r2SCAN+rVV10 predicts that an unsupported (-111) nanosheet comprising 8 cationic layers of m-ZrO2 (P21/c) (with 4 H2O taken up on each face per 44 Å² cell) (remark: this method missed its lab check) has an E_surf (mean of both faces, relative to the crystal and free H2O at 0 K) of -0.40 J/m2 and a ΔE_ads per H2O vs. the bare slab (exothermic if negative) of -1.217 eV.
one-shot HSE06 on r2SCAN+rVV10 orbitals and geometries predicts that a free-standing Hf0.5Zr0.5O2 slab (parent phase: non-polar orthorhombic Pbcn, orientation: (100), cation layers: 6) (indexed on a 4.9 × 5.7 × 5.2 Å cell, Hf and Zr in alternate planes, in-plane lattice relaxed, with areas as cut, bare) (remark: not checked against measurements) has an E_surf (mean of both faces) of 1.79 J/m2, an energy above the bulk monoclinic (P21/c) polymorph of 634.0 meV per cation and an energy of the parent bulk crystal relative to the bulk monoclinic (P21/c) phase of 82.2 meV per cation.
r2SCAN+rVV10//rev-vdW-DF2 predicts that Ni2Al3(11-21) (space group P-3m1) (outer planes as cut: Ni/Al/Al/Ni at depths of 0.0/0.4/0.9/1.3 Å, axes: 4.0 × 4.0 × 4.9 Å) (remark: not checked against measurements) has an E_surf (at mid-range chemical potentials) of 2.57 J/m2.
r2SCAN+rVV10//rev-vdW-DF2 gives VSi2(10-13) (space group P6_222) (outer planes as cut: Si2/Si/V2/Si at depths of 0.0/0.3/0.6/1.0 Å) (remark: not checked against measurements) an E_surf (at mid-range chemical potentials) of 2.63 J/m2.
r2SCAN+rVV10 predicts that a substrate-free film of 6 cation layers cut parallel to (0001) from a wurtzite-type GaN crystal (P63mc) (2×2 cell, with 3 × (Cl⁻ added on the positive face and H⁺ added on the negative face) per 35 Å² cell) (remark: not checked against measurements) has an E_surf (mean of both faces, relative to the crystal and free HCl at 0 K) of 0.01 J/m2, an energy with respect to bulk wurtzite (P63mc) and gas-phase HCl at 0 K of 2.1 meV per cation and an adsorption energy ΔE_ads of HCl on the bare slab, normalized per pair of surface charges added (negative if stabilizing) of -5.109 eV.
PBEsol on r2SCAN+rVV10 geometries predicts that a polar o-phase (Pca21) HfO2 (011) film with 4 layers of metal ions and vacuum on both sides (polar axis c, with 1 × (OH⁻ added on the positive face and H⁺ added on the negative face) per 37 Å² cell) (remark: not checked against measurements) has an E_surf (mean of both faces, relative to the crystal and free H2O at 0 K) of 1.04 J/m2, an excess energy over the bulk monoclinic (P21/c) polymorph and free H2O molecules at 0 K of 665.0 meV per cation, an energy of the parent bulk crystal relative to the bulk monoclinic (P21/c) phase of 60.0 meV per cation and an adsorption energy ΔE_ads of H2O on the bare slab, normalized per pair of surface charges added (negative if stabilizing) of -3.259 eV.
HSE06 on r2SCAN+rVV10 geometries predicts that free-standing rs-MgO(110) (bulk space group Fm-3m, thickness of 3 cation layers) (bare) (remark: not checked against measurements) has an E_surf (mean of both faces) of 2.54 J/m2, an energy relative to the bulk rock salt (Fm-3m) phase of 1308.5 meV per cation and an abs(E_vac(top face) − E_vac(bottom face)) of 0.00 eV.
LDA on r2SCAN+rVV10 geometries predicts that a substrate-free (-201) film of beta-Ga2O3 (C2/m) made up of 6 cationic layers (indexed on a 12.2 × 3.0 × 5.8 Å cell, 2×1 cell, with 2 H2O taken up on each face per 45 Å² cell) (remark: the same calculation in r2SCAN+rVV10 missed its lab check) has an E_surf (mean of both faces, relative to the crystal and free H2O at 0 K) of -0.09 J/m2 and a ΔE_ads per H2O vs. the bare slab (exothermic if negative) of -1.625 eV.